First-principles data

monoclinic V₅Al₂ (C2/m), (1 0 0) face, 9.1 Å thick film; HSE06; density of states N(E) averaged over approximately EF ± 0.2 eV: 0.556 states/eV per atom
tetragonal V₇Ru (I4/mmm), (1 0 0) face, 10.5 Å thick film; vdW-DF2; density of states N(E) averaged over approximately EF ± 0.2 eV: 1.138 states/eV per atom
tetragonal SrPd₂Sb₂ (P4/nmm), (1 0 0) face, 13.9 Å thick film; HSE06; density of states N(E) averaged over approximately EF ± 0.2 eV: 0.367 states/eV per atom
Ta5W4Ru (P4/mmm), (110) surface, 4.5 Å film; rev-vdW-DF2; density of states N(E) averaged over approximately EF ± 0.2 eV: 1.318 states/eV per atom
tetragonal Ni₆SiS₂ (I4mm), (1 0 0) face, 5.2 Å thick film; HISS; density of states N(E) averaged over approximately EF ± 0.2 eV: 0.331 states/eV per atom
La4N2O, (11-20) film, about 9 Å thick (on the ordered crystal's own axes), with Gd for the outermost La; PBEsol; density of states N(E) averaged over approximately EF ± 0.2 eV: 0.743 states/eV per atom; electron spin polarization in an energy window around EF: -21.24 %; maximum atom-resolved spin moment: 6.733 μ_B
Sc2ZrNiAu2Al3, (010) film, about 12 Å thick ({10-10} on the underlying hexagonal axes), with Ag for the outermost Au; LDA; density of states N(E) averaged over approximately EF ± 0.2 eV: 0.768 states/eV per atom
hexagonal TaRuGe (P-6m2), (11-20) face, 6.4 Å thick film; HSE06; density of states N(E) averaged over approximately EF ± 0.2 eV: 0.528 states/eV per atom
tetragonal Ru₄RhPt₃ (P4mm), (1 1 0) face, 3.8 Å thick film; LDA; density of states N(E) averaged over approximately EF ± 0.2 eV: 1.580 states/eV per atom
V5Ge (Cmmm), (100) surface, 10.3 Å film; HSE06; density of states N(E) averaged over approximately EF ± 0.2 eV: 0.554 states/eV per atom
BaMnFeP₂, (100) slab, ≈8 Å thick, Mn → V substitution at the outermost Mn sites; HSE06; density of states N(E) averaged over approximately EF ± 0.2 eV: 0.302 states/eV per atom; electron spin polarization in an energy window around EF: 26.71 %; maximum atom-resolved spin moment: 3.358 μ_B
hexagonal Sc₃RhAl₃Sn₂ (P-62m), (10-10) face, 18.0 Å thick film; r2SCAN-L; density of states N(E) averaged over approximately EF ± 0.2 eV: 0.400 states/eV per atom
tetragonal Ti₄In₂C (I4₁/amd), (0 0 1) face, 19.1 Å thick film; BLYP; density of states N(E) averaged over approximately EF ± 0.2 eV: 1.022 states/eV per atom
TaSiC2 (Cm), (010) surface, 4.9 Å film; r2SCAN+SOC; density of states N(E) averaged over approximately EF ± 0.2 eV: 0.189 states/eV per atom
BaPdGa, (110) slab, around 10 Å in thickness, indices relative to the ordered structure's axes, outermost Ba exchanged for Sr; r2SCAN; density of states N(E) averaged over approximately EF ± 0.2 eV: 0.609 states/eV per atom
trigonal Ru₂CoAl₃ (P-3m1); PBEsol; density of states N(E) averaged over approximately EF ± 0.2 eV: 0.727 states/eV per atom
rhombohedral Ti₂Pt₃Zn₂ (R-3m); optPBE-vdW; density of states N(E) averaged over approximately EF ± 0.2 eV: 0.582 states/eV per atom
MgZnIn (P-6m2), (11-20) surface, 9.3 Å film; PBEsol (remark: doubtful); density of states N(E) averaged over approximately EF ± 0.2 eV: 0.485 states/eV per atom
rhombohedral AgAl₆ (R-3m), (11-20) face, 5.7 Å thick film; PBEsol (remark: doubtful); density of states N(E) averaged over approximately EF ± 0.2 eV: 0.512 states/eV per atom
tetragonal BaSr₂In₃ (P4/mmm), (1 1 0) face, 8.6 Å thick film; r2SCAN+SOC; density of states N(E) averaged over approximately EF ± 0.2 eV: 0.841 states/eV per atom
tetragonal Mg₃Y₂ (P4/mmm); HSE06; density of states N(E) averaged over approximately EF ± 0.2 eV: 0.625 states/eV per atom
Nb3Cu2 (I4/mmm), (110) surface, 9.2 Å film; r2SCAN; density of states N(E) averaged over approximately EF ± 0.2 eV: 0.747 states/eV per atom
monoclinic Zr₃CoBi (P2₁/m), (0 1 0) face, 7.9 Å thick film; HSE06; density of states N(E) averaged over approximately EF ± 0.2 eV: 0.573 states/eV per atom
orthorhombic TiRh₆Al₅ (Cmmm), (0 1 0) face, 12.6 Å thick film; LDA; density of states N(E) averaged over approximately EF ± 0.2 eV: 0.405 states/eV per atom
tetragonal SrInN (P4/nmm), (1 0 0) face, 5.8 Å thick film; PBEsol (remark: doubtful); density of states N(E) averaged over approximately EF ± 0.2 eV: 0.223 states/eV per atom
rhombohedral VZrCN (R-3m), (11-20) face, 7.7 Å thick film; LDA; density of states N(E) averaged over approximately EF ± 0.2 eV: 0.550 states/eV per atom
MgZn2Al2 (I4/mmm), (100) surface, 7.7 Å film; HSE06 (remark: doubtful); density of states N(E) averaged over approximately EF ± 0.2 eV: 0.322 states/eV per atom
BaRh₂GeP, (100) slab, approximately 8 Å thick; PBEsol; density of states N(E) averaged over approximately EF ± 0.2 eV: 0.520 states/eV per atom
trigonal WTiC₂ (P31m), (10-10) face, 14.8 Å thick film; PBEsol; density of states N(E) averaged over approximately EF ± 0.2 eV: 0.448 states/eV per atom
tetragonal SrPd₂Ge₂ (I4/mmm); LDA; density of states N(E) averaged over approximately EF ± 0.2 eV: 0.559 states/eV per atom
cubic TiNb (Pm-3m); OFR2; density of states N(E) averaged over approximately EF ± 0.2 eV: 2.057 states/eV per atom; average Fermi velocity: 3.734 10⁵ m/s
CaIn2Ir4Sn4 (I-42m), (001) surface, 14.5 Å film; PBEsol; density of states N(E) averaged over approximately EF ± 0.2 eV: 0.444 states/eV per atom